Q: What does r2SCAN give for Sr2Zn6Sn3 (space group P-62m)?
A: The elastic stiffness C11 is 110 GPa, the elastic stiffness C12 is 39.5 GPa, the elastic stiffness C13 is 18.1 GPa, the elastic stiffness C33 is 93.6 GPa and the elastic stiffness C44 is 17.6 GPa.

Task: estimate the r2SCAN result for monoclinic SnY6P3S2 (space group C2/m).
Answer: computed energy band gap 0.0 eV

Task: estimate the r2SCAN result for cubic PdTi3O (space group Pm-3m).
Answer: magnetization M 0.2 μB per atom

Q: What does HSE06 give for tetragonal FeCa2O4 (space group I4/mmm)?
A: The size of the largest magnetic moment inside any iron atomic sphere is 3.45 Bohr magnetons.